amorphous In-Ga-Zn-O (In:Ga:Zn = 5:1:3), In atom (neighbours O at 2.07, 2.09, 2.12, 2.17 and 2.35 Å; nearest metal Zn at 2.95 Å; 4.14 Å from the defect) at an O vacancy (charge +1; the missing O was bonded to 4 In; nearest metals In at 1.9 Å, In at 2.1 Å, In at 2.1 Å, In at 2.5 Å and Zn at 3.2 Å) / LAK on r²SCAN geometries (remark: a learned potential made the glass; the structure isn't a minimum in HSE06; it may ionize in a larger cell; this form is never the stable one in HSE06) / site-projected s spin magnetisation (PAW sphere) 0.003 electrons / p-projected spin density integrated over the atomic PAW sphere 0.002 electrons / d-projected spin population within the atomic PAW sphere 0.001 electrons
gas-phase reaction HfBr(OMe)3 → HfBr(OMe)2 + OMe / a collision-limit estimate on CCSD(T)//PBE0-D3(BJ) (remark: not checked against measurements) / log10 of the upper limit to the high-pressure-limit rate constant (s⁻¹) at 200 °C -36.3 / log10 of the upper limit to the high-pressure-limit rate constant (s⁻¹) at 300 °C -26.5 / log10 of the upper limit to the high-pressure-limit rate constant (s⁻¹) at 400 °C -19.6
isolated neutral Tc–Au atom pair, lowest-energy spin-unrestricted solution found / scalar-relativistic r²SCAN / twice the total spin projection (2S_z) at 0.9 Å 2 / twice the total spin projection (2S_z) at 1 Å 2 / twice the total spin projection (2S_z) at 1.1 Å 2 / twice the total spin projection (2S_z) at 1.2 Å 2 / twice the total spin projection (2S_z) at 1.3 Å 2 / twice the total spin projection (2S_z) at 1.4 Å 2
SiI2 adsorbed on the Co/Si-terminated CoSi(100) surface / rev-vdW-DF2 (remark: some starts fell apart, so it may be short-lived) / closest I(ads)–Co(surf) contact 2.60 Å / closest Si(ads)–Co(surf) contact 2.25 Å / shortest Si-Si bond length at the adsorbate/surface interface 2.59 Å / closest I(ads)–Si(surf) contact 3.00 Å / d_max(I-Si) within the adsorbate 2.91 Å